Crystal, Space group, Functional, Inverse screening length [Å⁻¹]
Bi(HSeO3)(SeO3), Cc, a fit to the RPA's screening (on r²SCAN's bands), 1.30
lanthanum gallium aluminum oxide La2GaAlO6, R-3, a fit to the RPA's screening (on r²SCAN's bands), 1.50
GeSi2C3, Cmc21, a fit to the RPA's screening (on r²SCAN's bands), 1.43
mercury cadmium fluoride HgCd2F6, Immm, a fit to the RPA's screening (on r²SCAN's bands), 1.46
alpha′-Ga2S3, Cc, a fit to the RPA's screening (on r²SCAN's bands), 1.25
Ca2MoTeO8, P2, a fit to the RPA's screening (on r²SCAN's bands), 1.41
orthorhombic MgSiN2, -, a fit to the RPA's screening (on r²SCAN's bands), 1.40
zavaritskite (BiOF), P4/nmm, a fit to the RPA's screening (on r²SCAN's bands), 1.36